| crystal | space group | method | bulk modulus [GPa] |
|---|---|---|---|
| Mg2ZnCd3O6 | P1 | MACE-MPA-0+D3(BJ) (machine-learned potential) | 105 |
| AgAl3Ti4 | #47 | GGA-PBEsol | 123 |
| NiPtSi | #131 | MACE-MPA-0 (machine-learned potential) | 174 |
| Cu2MgSiTe4 | #121 | GGA-PBEsol | 54 |
| Pb4S3Se3Zn2 | #12 | MACE-MPA-0 (machine-learned potential) | 29 |
| Rb4KH5 | R-3m | PET-OMAD-S (machine-learned potential) | 14 |
| CdGaLiTe3 | #8 | MACE-MPA-0 (machine-learned potential) | 27 |
| HfPd2Al | P4/mmm | GGA-PBEsol | 167 |
| InB3Sb2As2 | Amm2 | GGA-PBEsol | 81 |
| Al2GaN4Sc | #156 | GGA-PBEsol | 179 |
| Br6PdSr | #148 | PET-MAD-S 1.6+D3(BJ) (machine-learned potential) | 29 |
| Al3GaP2Sb2 | Pm | GGA-PBEsol | 67 |
| NbRu3TaTi | #156 | PET-MAD-S 1.6 (machine-learned potential) | 181 |
| Na2SnTe4Zr | #10 | PET-OMAD-S (machine-learned potential) | 29 |
| Cd2O5Sc2 | #160 | MACE-MPA-0 (machine-learned potential) | 124 |
| Al3HfMnTiZr | #156 | SevenNet-l3i5 (machine-learned potential) | 116 |
| BaCaO8W2 | #82 | GGA-PBEsol | 70 |
| CaLi2O4Ti | #121 | LDA+U | 100 |
| Be3CdSeTe3 | #160 | GFN1-xTB (tight binding) | 70 |
| B2CaS4 | #66 | PET-OMat-S (machine-learned potential) | 46 |
| Al4CdP4Se | #160 | PET-OMAD-S (machine-learned potential) | 76 |
| BrCl5InLiNa2 | #1 | PET-MAD-S 1.6 (machine-learned potential) | 16 |
| Al3GePt4 | #6 | r2SCAN meta-GGA | 156 |
| Au2MgSnSr | #119 | SevenNet-0 (machine-learned potential) | 57 |
| Ag2GeHgSTe3 | #8 | MACE-MPA-0 (machine-learned potential) | 33 |
| LiPd2Pt | #123 | HSE06 hybrid DFT | 145 |
| CdGeO6Te | #149 | SevenNet-l3i5 (machine-learned potential) | 110 |
| AlAuPd2 | #123 | HSE06 hybrid DFT | 158 |
| Hg5SeTe4 | #160 | GGA-PBEsol | 43 |
| Ba2O6PdZr | #225 | BEEF-vdW | 140 |
| Ba2SiZn3 | #187 | GGA-PBEsol | 41 |
| C2Hf4SnZn | #187 | GGA-PBEsol | 140 |